| Crystal | Symmetry | Case | Theory | Remark | Result | measured |
|---|---|---|---|---|---|---|
| PoCl | C2/m | - | r2SCAN+D3(BJ) | - | lowest Γ-point phonon frequency excluding acoustic modes (imaginary reported as negative) 31.26 cm⁻¹ | - |
| Al5Co4Nb | P4/mmm, No. 123 | - | BEEF-vdW | - | lowest Γ-point phonon frequency excluding acoustic modes (imaginary reported as negative) 95.33 cm⁻¹ | - |
| Cu4InSn | F-43m, No. 216 | - | DFT-PBEsol | - | lowest Γ-point phonon frequency excluding acoustic modes (imaginary reported as negative) 56.46 cm⁻¹; e-ph coupling constant 0.273; mean free path l_e of conduction electrons at 300 K 16.01 nm | - |
| Se7Si5 | C2/m, No. 12 | - | DFT-PBEsol | - | lowest Γ-point phonon frequency excluding acoustic modes (imaginary reported as negative) 33.27 cm⁻¹ | - |
| B3N2P | I-4m2, No. 119 | +3% axial strain in the [100] direction | PET-OMat-S (machine-learned potential) | - | lowest Γ-point phonon frequency excluding acoustic modes (imaginary reported as negative) 313.5 cm⁻¹; average lattice thermal conductivity at 300 K 112.3 W/m-K; 300 K lattice thermal conductivity (LTC) transverse to the c axis 129.2 W/m-K; lattice thermal conductivity κ_L along c at 300 K 78.30 W/m-K; average κ_L at 300 K (isotopically pure) 121.1 W/m-K | - |
| 6H-CSi | - | (0001) in-plane biaxial strain of +1.6% | DFT-r2SCAN | - | lowest Γ-point phonon frequency excluding acoustic modes (imaginary reported as negative) 147.1 cm⁻¹; average lattice thermal conductivity at 300 K 280.3 W/m-K; 300 K lattice thermal conductivity (LTC) transverse to the c axis 315.7 W/m-K; lattice thermal conductivity κ_L along c at 300 K 209.6 W/m-K; average κ_L at 300 K (isotopically pure) 310.7 W/m-K | unstrained CSi (6H, P63mc): thermal conductivity = 4.9 W/(cm K) (298 K), thermal conductivity = 490 W/(m K) (single crystal, in the basal plane, 300 K, high purity), thermal conductivity = 273 W/(m K) (single crystal, along c, 300 K, semi-insulating) |
| Li6SnZr | Amm2, No. 38 | - | PET-OMat-S (machine-learned potential) | - | lowest Γ-point phonon frequency excluding acoustic modes (imaginary reported as negative) 15.73 cm⁻¹ | - |
| CuF3 | P6322 | - | WC | - | lowest Γ-point phonon frequency excluding acoustic modes (imaginary reported as negative) 148.1 cm⁻¹ | - |
| Ni2ReTi3 | P4/mmm, No. 123 | -3% axial strain in the [100] direction | DFT-PBEsol | - | lowest Γ-point phonon frequency excluding acoustic modes (imaginary reported as negative) 100.0 cm⁻¹ | - |
| Cu5NiPt2 | I4/mmm, No. 139 | +2% biaxial (100) strain at constant perpendicular cell length | DFT-PBEsol | - | lowest Γ-point phonon frequency excluding acoustic modes (imaginary reported as negative) 59.58 cm⁻¹ | - |
| BiI6InRb2 | R-3, No. 148 | - | DFT-r2SCAN | - | lowest Γ-point phonon frequency excluding acoustic modes (imaginary reported as negative) 21.37 cm⁻¹ | - |
| Mn2O6Zr | P-31m, No. 162 | pressure: 2.5 GPa | DFT-r2SCAN | not the ground state | lowest Γ-point phonon frequency excluding acoustic modes (imaginary reported as negative) 202.2 cm⁻¹ | - |